DFT results

Task: estimate the HSE06 result for monoclinic BiLuO4 (C2/c) (remark: without LO-TO splitting).
Answer: ω_max(Γ) 669 1/cm